Simulation summary

Within GGA-PBEsol, a (0001)-oriented surface of hexagonal intermetallic CrIr₃ in P6₃/mmc (4.3 Å thick film) is found to have a calculated energy band gap of 0.00 eV.
A (100)-oriented surface of tetragonal intermetallic RuRh₂Pt in I4/mmm (9.5 Å thick film) was studied in HISS+SOC, where its E_vac − EF equals 5.32 eV.
Within HSE, Ga substituting for Fe in cubic BaFeO3 in Pm-3m (1 in 7) is found to have a density of states N(E) averaged over approximately EF ± 0.4 eV of 0.124 states/eV per atom, a spin polarization near the Fermi level of 28.88 %, a total magnetic moment per cell of 23 μ_B and a largest on-site spin moment of 3.453 μ_B.
A (100)-oriented surface of tetragonal intermetallic Pd₄Au₃Al in I4/mmm (4.1 Å thick film) was studied in r²SCAN+D3(BJ) (remark: doubtful), where its density of states N(E) averaged over approximately EF ± 0.2 eV equals 0.253 states/eV per atom.
Within r²SCAN+rVV10, a Ru dopant on a W site (RuW) in monoclinic zinc tungsten oxide in P2/c (site fraction 1/4) is found to have a total magnetic moment per cell of 2 μ_B and a largest on-site spin moment of 0.992 μ_B.
Neutral Ge on the Se site (GeSe) (site 2 of 4) in rhombohedral Sc₂GeSe₄ in R3m (28 atoms per supercell) was studied in TM, where its calculated occupied-unoccupied gap equals 0.000 eV.
hexagonal intermetallic YNi₂Ga in P6₃/mmc was studied in OFR2, where its density of states N(E) averaged over approximately EF ± 0.4 eV equals 0.611 states/eV per atom.
A (001) film of Mg2Zr2Zn (about 10 Å thick (on the ordered crystal's own axes)) was studied in LDA, where its density of states N(E) averaged over approximately EF ± 0.2 eV equals 0.761 states/eV per atom.
A S dopant on an As site (SAs) in B8 aluminium arsenide (8.33% S doping) was studied in GGA-PBEsol, where its density of states N(E) averaged over approximately EF ± 0.4 eV equals 0.161 states/eV per atom.
Within HSE, a neutral Si vacancy (VSi) (site 2 of 2) in orthorhombic Ti₁₀Ge₃Si₃ in Amm2 (32 atoms per supercell, pure elements as reference) (remark: doubtful: it includes the strain energy of another functional's geometry) is found to have an E_f of 4.51 eV.
Within GGA-PBEsol, monoclinic PbN₃Br in P2₁/m is found to have an atomic volume of 17.7 Å³ per atom.
Y5FeTe4 in I4/m was studied in PBEsol+DMFT, where its max. long-lived d moment (PM state) equals 0.282 μ_B, its highest instantaneous on-site magnetic moment of the d electrons equals 1.714 μ_B and its mass enhancement m*/m equals 1.038.
Within r²SCAN, a La dopant on an Y site (LaY) in tetragonal intermetallic CaYSn₂ in P4/mmm (25% La doping) is found to have a lattice parameter a of 3.509 Å, a cell length c of 8.983 Å, an average distance from the dopant site to its 12 nearest neighbors of 3.481 Å and an atomic volume change ΔΩ/Ω0 of 1.418 %.
Within GGA-PBEsol, tetragonal hafnium zirconium titanium nitride (HfZrTi₂N₄) in P4mm is found to have an elastic stiffness c33 of 577.9 GPa, an elastic stiffness c44 of 137.7 GPa, a Hill-averaged Poisson ratio of 0.238, a vL (polycrystal) of 7.816 km s⁻¹, a transverse sound velocity vt of the polycrystalline aggregate of 4.583 km s⁻¹ and a θD from elastic constants of 689.0 K.
A neutral H vacancy (VH) (site 2 of 3) in triclinic rubidium hydrogen selenate in P1 (42 atoms per supercell) was studied in HISS, where its calculated largest eigenvalue gap in the neighborhood of the Fermi level equals 3.421 eV, its calculated occupied-unoccupied gap equals 3.346 eV, its total magnetic moment per cell equals 1 μ_B and its largest on-site spin moment equals 0.760 μ_B.
Within r²SCAN, a (010)-oriented surface of orthorhombic indium gallium telluride (In₄GaTe₅) in Immm (9.2 Å thick film) is found to have an E_vac − EF of 4.58 eV.